1. Li₂BrCl [Imma, orthorhombic], point defect Se_Br (site 1 of 2), 1 in 8: WC (remark: doubtful: it includes the strain energy of another functional's geometry) substitution energy 2.83 eV
2. Hg3Li [P63/mmc], neutral Li-on-Hg antisite, 24-atom cell: r2SCAN+SOC density of states within about 0.4 eV of the Fermi level 0.302 states/eV per atom
3. AlGaN₂ [P3m1, trigonal]: HSE06@PBE calculated band gap 3.99 eV
4. (010) Al₂Ga₂InAs₅ surface [Cm, monoclinic], 4.1 Å film: PBE0@PBE calculated band gap 3.09 eV
5. Sb₂SeTe₂, point defect Sb_Se[0] in a sheet, 35-atom cell: DFT (PBEsol) height between the outermost atoms 7.615 Å, mean outward shift of the defect site's first shell of neighbours -0.076 Å, largest shift of a host atom 0.094 Å
6. In₂CS [P3m1, trigonal]: DFT (PBEsol) formation energy 0.25 eV per atom
7. PtZrSi₂ [Pmn2₁, orthorhombic]: MACE-MPA-0 (machine-learned potential) shear modulus (Hill average) 44.45 GPa, Young's modulus (Hill average) 121.4 GPa
8. WMo3N4 [P-3m1], Sb substituting for W, 1 in 4: DFT-LDA lattice constant a 2.834 Å, lattice constant c 11.48 Å, mean distance from the doped site to its 6 nearest neighbours 2.370 Å, change in volume per atom 2.442 %
9. WMoP3As [Cm], neutral W vacancy, 36-atom cell, from the pure elements: DFT (PBE) formation energy 1.88 eV
10. L11 NiCu [R-3m], (11-20) surface, 4.9 Å film: CHGNet 0.3.0 (machine-learned potential) surface energy 1.64 J/m²
11. PtO2 [P63mc], sheet, 5 layers: DFT-LDA (remark: doubtful) ionization energy 7.12 eV
12. Al₃Ga₄P₇ [R3m, rhombohedral], point defect Si_Ga (site 1 of 4), 25% Si: DFT (PBE) lattice constant a 3.909 Å, lattice constant c 65.31 Å, mean distance from the doped site to its 4 nearest neighbours 2.308 Å, change in volume per atom -1.341 %
13. Al₈TaNb₃ [Cm, monoclinic]: r2SCAN meta-GGA (remark: doubtful: it includes the strain energy of another functional's geometry) formation energy -0.37 eV per atom
14. Sb₄S₃Te₃, point defect Pb_Sb (site 2 of 2) in a sheet, 1 in 8: DFT (PBE) (remark: doubtful) substitution energy -0.11 eV
15. Ta3SnS6 [P63/mcm]: DFT (PBEsol) lattice constant a 5.729 Å, lattice constant c 14.49 Å
16. (100) Si₂CN₄ surface [Aea2, orthorhombic], 11.0 Å film: DFT-LDA (remark: doubtful: it includes the strain energy of another functional's geometry) surface energy 1.50 J/m²
17. Zr₃C₂ [R3m, rhombohedral], point defect Si_C (site 1 of 2), 25% Si: DFT (PBE) lattice constant a 3.314 Å, lattice constant c 26.67 Å, mean distance from the doped site to its 6 nearest neighbours 2.877 Å, change in volume per atom 7.076 %
18. ZrTe2 [P-3m1], sheet, 4 layers: PBE+D3(BJ) cleavage energy 0.61 J/m²
19. Sn₂Zn₃Pt₃ [Pmm2, orthorhombic], point defect Al_Zn (site 1 of 2), 16.7% Al: r2SCAN meta-GGA density of states within about 0.4 eV of the Fermi level 0.276 states/eV per atom
20. (112̄0) GaCu₂Ba surface [R3̄m, rhombohedral], 8.7 Å film: DFT (PBE) mean distance to the nearest neighbour 2.672 Å, distance between the film's outermost nuclei 7.155 Å, shortest distance between two atoms 2.463 Å
21. GaAl2P3 [Imm2], (100) surface, 5.8 Å film: BLYP+D3(BJ) (remark: doubtful: it includes the strain energy of another functional's geometry) surface energy 1.34 J/m²
22. (110) anatase-type ZrO₂ surface, 4.3 Å film: DFT (PBE) ionization energy 5.30 eV
23. O3-type NaCrS2 [R-3m], neutral S vacancy, 28-atom cell: DFT (PBEsol) net spin moment of the cell 21 μB, largest spin moment on one atom 2.755 μB
24. CoFeLa₂Si₂ [P4̄m2, tetragonal]: PET-OMat-S (machine-learned potential) volume 19.9 Å³ per atom